Calculated properties

1. trigonal Pd<sub>2</sub>CuTe<sub>6</sub> in P-31m: r2SCAN+rVV10 N_3d(E<sub>F</sub>) of Cu in states/(eV·Cu atom) 0.27, N_4d(E<sub>F</sub>) of Pd in states/(eV·Pd atom) 0.30, N_5s(E<sub>F</sub>) of Te in states/(eV·Te atom) 0.030, N_5p(E<sub>F</sub>) of Te in states/(eV·Te atom) 0.59